We ran DFT (r2SCAN) on the (10-10) surface of MnFeGe in P-3m1, #164 (half a plane of Mn termination above FeGe) and found that its magnetization integrated within the sphere around each topmost Mn atom is 3.79 Bohr magnetons and its magnetization integrated within the sphere around each topmost Fe atom is 2.62 Bohr magnetons.

We ran DFT (r2SCAN) on the (101) surface of TiAu in P4/mmm, #123 (TiAu termination above TiAu) and found that its magnetization integrated within the sphere around each topmost Ti atom is 1.06 Bohr magnetons.

When the (010) surface of CaCu2GaF8 in C2/m (ending in 2 F over CaCu2GaF4) is calculated with DFT (r2SCAN), the magnetization integrated within the sphere around each topmost Cu atom is 0.35 Bohr magnetons.

We ran DFT (r2SCAN) on the (010) surface of monoclinic iron monogermanide (FeGe termination above FeGe) and found that its magnetization integrated within the sphere around each topmost Fe atom is 2.75 Bohr magnetons.